Ti5TaIn4 (space group P4/mmm) / DFT (r2SCAN) / V/N: 19.0 Å^3/atom
CeTeSe (space group Immm) / r²SCAN+rVV10 / closest Ce–Se contact distance: 2.90 Å / closest Te–Te contact distance: 2.94 Å
Hf2RuPdBi2 (space group I-42d) / DFT (r2SCAN) / shear modulus: 52.1 GPa / Young's modulus (Y): 138 GPa / Poisson's ratio σ: 0.32 / ρ_calc: 12.4 g cm⁻³ / inverse volume compressibility: 130 GPa / universal elastic anisotropy (AU): 0.00
Ca2RuZn2 (space group Immm) / DFT (r2SCAN) / imaginary part of the dielectric constant due to interband transitions at 0.5 eV: 30 / imaginary part of the dielectric constant due to interband transitions at 0.75 eV: 21 / imaginary part of the dielectric constant due to interband transitions at 1 eV: 17 / imaginary part of the dielectric constant due to interband transitions at 1.25 eV: 19 / imaginary part of the dielectric constant due to interband transitions at 1.5 eV: 18 / imaginary part of the dielectric constant due to interband transitions at 2 eV: 15
Rh2AlSi (space group Cmcm) / DFT (r2SCAN) / shear modulus: 75.1 GPa / Young's modulus (Y): 201 GPa / Poisson's ratio σ: 0.34 / ρ_calc: 8.06 g cm⁻³ / inverse volume compressibility: 204 GPa / universal elastic anisotropy (AU): 0.95
Gd5Ir2 (space group C2/c) / DFT (r2SCAN) / closest Gd–Ir contact distance: 2.78 Å
La2Ir4Ga3Al (space group P-4m2) / DFT (r2SCAN) / shear modulus: 43.2 GPa / Young's modulus (Y): 118 GPa / Poisson's ratio σ: 0.36 / ρ_calc: 11.3 g cm⁻³ / inverse volume compressibility: 143 GPa / universal elastic anisotropy (AU): 0.10
Ba2Ag5Au3 (space group Ibam) / DFT (r2SCAN) / bare plasma frequency ωpl: 3.21 eV / vF,rms: 6.30 ×10⁵ m/s / product of electrical resistivity ρ and carrier mean free path λ: 32.2 ×10⁻¹⁶ Ω m² / minimum unscreened plasma frequency: 2.79 eV / largest principal value of ωp: 3.41 eV / ρλ product along the best axis: 28.6 ×10⁻¹⁶ Ω m²
Rb2K3IrO6 (space group C2/m) / DFT (r2SCAN) / bulk modulus B0: 36 GPa
Zr2Ta3Fe (space group P63/mmc) / DFT (r2SCAN) / R at λ = 450 nm: 52 % / R at λ = 550 nm: 59 % / R at λ = 633 nm: 61 % / R at λ = 650 nm: 62 %
C6H6ClCuNO3 (space group P-1) / r²SCAN+rVV10 shifted to the HSE06 gap / real part of the refractive index at 589 nm with the electric field 16° off the a axis: 1.61 / real part of the refractive index at 589 nm with the electric field 58° off the b axis: 1.87 / principal index of refraction at λ = 589 nm with vibration direction 29° from c: 1.90
BaIn6Sn2 (space group P4/mmm) / DFT (r2SCAN) / CIELAB lightness L*: 90 / CIELAB red-green coordinate a*: -1 / CIELAB yellow-blue coordinate b*: 2 / chroma in the CIE L*a*b* colour space: 2
Co3Ir (space group Pmm2), 193Ir Mössbauer spectrum / DFT (r2SCAN) / Ir Mössbauer isomer shift with respect to iridium metal: 0.98 mm/s
Ba3Sr4Au4 (space group Immm) / DFT (r2SCAN) / elastic stiffness constant C11: 37.0 GPa / elastic stiffness constant C12: 19.1 GPa / elastic stiffness constant C13: 20.4 GPa / elastic stiffness constant C22: 40.9 GPa / elastic stiffness constant C23: 20.5 GPa / elastic stiffness constant C33: 39.2 GPa
MnNi3Pt12 (space group P4/mmm) / DFT (r2SCAN) / average QTAIM charge of Mn: 1.14 e / average QTAIM charge of Ni: 0.55 e / average QTAIM charge of Pt: -0.23 e
AgCuAl2Te4 (space group I-42m) / r²SCAN+rVV10 / electron DOS effective mass: 0.17 mₑ / Nc at 300 K: 1.7e+18 per cm³ / energy separation to the next conduction band: 0.57 eV / mh: 0.52 mₑ / mdh*: 1.2 mₑ / 300 K effective density of valence-band states NV: 3.2e+19 per cm³